Computed values

Crystal	Symmetry	System	Theory	Average isomer shift relative to Ir metal [mm/s]
Ba2CaIr4Ge4	Cmcm	193Ir nuclear gamma resonance (NGR) spectrum	r2SCAN	-0.24
Y2FeIr4Si3	P-4m2	193Ir Mössbauer spectrum	r2SCAN	0.77
ZrIr3Al2	P4/mmm	193Ir nuclear gamma resonance (NGR) spectrum	r2SCAN	0.16
Ca2Ir4ZnGa3	P-4m2	193Ir nuclear gamma resonance (NGR) spectrum	r2SCAN	0.41
Ti2Rh3Ir3	Pm	193Ir nuclear gamma resonance (NGR) spectrum	r2SCAN	0.98
CrCoIr2	Amm2	193Ir nuclear gamma resonance (NGR) spectrum	r2SCAN	0.93
Ca3LaMn2Ir2O12	P1	193Ir nuclear gamma resonance (NGR) spectrum	r2SCAN	-0.77
Co4Ir3	P-1	193Ir nuclear gamma resonance (NGR) spectrum	r2SCAN	0.44